Calculated properties

amorphous SiO2 surface with an OH density of 4.1 nm⁻², reaction [C2H3O2]* + Ru(acac)3 → acac* + [C2H3O2]Ru(acac)2 (Ru(acac)3 = tris(acetylacetonato)ruthenium) at a full inhibitor layer of acetic acid (bound by AcOH + OH* → C2H3O2* + H2O; 3.4 per nm²), less one molecule per cell,, 1.45 nm² cell; r2SCAN+rVV10 (remark: not checked against measurements; one patch of a glass that a learned potential made; the slab has a lower form); apparent activation energy relative to the separated reactants: 1.04 eV; E(adsorbed products) − E(separated reactants): 0.53 eV; reaction energy from the separated reactants to the separated products: 1.14 eV
chlorinated monoclinic HfO2(-111), with 2.3 terminal Cl and 6.9 bridging Cl per nm², recoil ejection of Cl from the surface, kick along the outward normal to the Cl atom, which has 1 Cl-Hf bond to the surface and is outermost, 1.31 nm² cell at 0 K; r²SCAN; Cl–Hf bond length to the surface before the recoil: 2.42 Å; QTAIM charge of the kicked Cl atom prior to the kick: -0.66 e; mean Bader charge on the bonded Hf neighbors before the kick: 2.57 e
amorphous InGaZnO4 with 6.9 OH per nm², Ga atom (in CH4GaO; bonded to C and O, and to 2 O of the surface) of the adsorbed product of the step O-GaMe2* + H2O → O-GaMe(OH)* + CH4 (earlier: GaMe3 binds at O-H and loses Me as CH4), coverage 0.86 per nm²; r2SCAN ΔSCF on r2SCAN+rVV10 geometries (remark: not checked against measurements; one small patch, and a learned potential made the glass; the surface is metastable, as it has a lower form; the product may have lower forms); Ga 2p3/2 BE shift vs. Ga with 3 C neighbors in gaseous Me3Ga: -0.72 eV; initial-state part of the Ga 2p3/2 shift (relative to Ga bonded to 3 C in gaseous GaMe3): 0.08 eV; final-state (screening) part of the Ga 2p3/2 shift (relative to Ga bonded to 3 C in gaseous GaMe3): -0.80 eV
the reaction CH3O* → CH3* + O* on Mo(111); rev-vdW-DF2; C–O distance in the transition state, breaking bond: 1.93 Å; magnitude of the TS imaginary frequency with the slab atoms held fixed: 637 cm⁻¹; net Bader charge of the adsorbate at the transition state: -0.95 e; zero-point energy contribution to the forward activation barrier: -0.14 eV
ruthenium metal in #194, N_i diffusion, in the fastest direction, along [001], under 1 bar each of NH3 and H2, as if the solution stayed dilute and no compound formed; r2SCAN+rVV10 + harmonic transition-state theory on rescaled r2SCAN geometries and vibrations (remark: the same calculation in r2SCAN missed its lab check on diffusivities); common logarithm of the permeability coefficient in atoms per metre per second at 100 °C: -23.0; common logarithm of the permeability coefficient in atoms per metre per second at 400 °C: -2.2; common logarithm of the permeability coefficient in atoms per metre per second at 800 °C: 7.6
HF2⁻-induced Si–Si cleavage of SiH2(SiH3)-SiH3 in water (cluster model for Si), 3 further explicit waters, etchant at 1 mol/L, associative path; ωB97M-V/SMD//B3LYP-D4 (remark: this method missed its lab check; no saddle was found, so a constrained structure stands in for it); free energy of the Si–Si cleavage transition state TS2 at 25 °C relative to the reactants at infinite separation: 104.5 kJ mol⁻¹
diamond cubic Si in Fd-3m, B on Si's site next to Zn on Si's site, charge 0, spin 1/2, about Cs symmetry, nucleus: Si with 3 Si at 2.33 to 2.36 Å and 1 Zn at 2.34 Å, 4.02 Å from the atom with the most spin; HSE (remark: the ground state is unsure; probably depends on the cell's size); spin-up minus spin-down electron count in the atom's Voronoi cell: 0.001 electrons; N_s↑ − N_s↓ in the atom's PAW sphere: -0.002 electrons; site-projected net spin of p character (PAW sphere): -0.001 electrons; d contribution to the site's PAW-sphere spin magnetisation: 0.002 electrons
surface reaction CCHCHCO_ads → CCCHCO_ads + H_ads on single-crystal W(110); rev-vdW-DF2 (remark: not checked against measurements); reaction energy relative to isolated adsorbed species, without coadsorbate interactions: 0.02 eV